With HSE06, we obtain for mobile holes (h⁺) in TbPdAs (terbium palladium arsenide) (Pnma, no. 62) a Seebeck coefficient at 300 K (doping 1e+18 per cm³) of 17 μV/K, a Seebeck coefficient at 300 K (doping 1e+19 per cm³) of 75 μV/K and a Seebeck coefficient at 300 K (doping 1e+20 per cm³) of 37 μV/K.
Calculations on mobile holes (h⁺) in Rb2GeS3 (C2/m, no. 12) with HSE06 + SOC yield a Seebeck coefficient at 300 K (doping 1e+18 per cm³) of 648 μV/K, a Seebeck coefficient at 300 K (doping 1e+19 per cm³) of 450 μV/K, a Seebeck coefficient at 300 K (doping 1e+20 per cm³) of 261 μV/K and a Seebeck coefficient at 300 K (doping 1e+21 per cm³) of 105 μV/K.
With HSE06 + SOC, we obtain for electron transport in ordered Sr0.25Ca0.75Te (Cmmm, no. 65) a Seebeck coefficient at 300 K (doping 1e+18 per cm³) of -479 μV/K, a Seebeck coefficient at 300 K (doping 1e+19 per cm³) of -284 μV/K, a Seebeck coefficient at 300 K (doping 1e+20 per cm³) of -112 μV/K and a Seebeck coefficient at 300 K (doping 1e+21 per cm³) of -28 μV/K.
Calculations on electron transport in ordered AgGaTe0.5S1.5 (C2, no. 5) with HSE06 + SOC yield a Seebeck coefficient at 300 K (doping 1e+18 per cm³) of -268 μV/K, a Seebeck coefficient at 300 K (doping 1e+19 per cm³) of -103 μV/K and a Seebeck coefficient at 300 K (doping 1e+20 per cm³) of -27 μV/K.
With HSE06 + SOC, we obtain for electrons in CaInAlF6 (P312) a Seebeck coefficient at 300 K (doping 1e+18 per cm³) of -584 μV/K, a Seebeck coefficient at 300 K (doping 1e+19 per cm³) of -387 μV/K, a Seebeck coefficient at 300 K (doping 1e+20 per cm³) of -198 μV/K and a Seebeck coefficient at 300 K (doping 1e+21 per cm³) of -59 μV/K.
Calculations on electron transport in CaNiO3 (calcium nickel oxide) (P63mc, no. 186) with r2SCAN+U + SOC yield a Seebeck coefficient at 300 K (doping 1e+18 per cm³) of -758 μV/K, a Seebeck coefficient at 300 K (doping 1e+19 per cm³) of -560 μV/K, a Seebeck coefficient at 300 K (doping 1e+20 per cm³) of -364 μV/K and a Seebeck coefficient at 300 K (doping 1e+21 per cm³) of -178 μV/K.
With HSE06 + SOC, we obtain for mobile holes (h⁺) in La2Ta2O7F2 (C2/m, no. 12) a Seebeck coefficient at 300 K (doping 1e+18 per cm³) of 685 μV/K, a Seebeck coefficient at 300 K (doping 1e+19 per cm³) of 487 μV/K, a Seebeck coefficient at 300 K (doping 1e+20 per cm³) of 288 μV/K and a Seebeck coefficient at 300 K (doping 1e+21 per cm³) of 91 μV/K.
Calculations on electron transport in Sn3As2S6 (P-3, no. 147) with r2SCAN + SOC (remark: The undoped crystal's own electrons and holes change the coefficient by 10 μV/K or more up to 10¹⁹ per cm³ at 600 K and up to 10¹⁹ at 900 K, and the second set's often at heavier doping and lower temperature too. Those values, of which some even have their sign reversed, hang on the gap, and on giving electrons and holes the same relaxation time. r2SCAN usually makes a gap too narrow. HSE06 gives these bands a gap of 0.76 eV) yield a Seebeck coefficient at 300 K (doping 1e+18 per cm³) of -647 μV/K, a Seebeck coefficient at 300 K (doping 1e+19 per cm³) of -449 μV/K, a Seebeck coefficient at 300 K (doping 1e+20 per cm³) of -257 μV/K and a Seebeck coefficient at 300 K (doping 1e+21 per cm³) of -91 μV/K.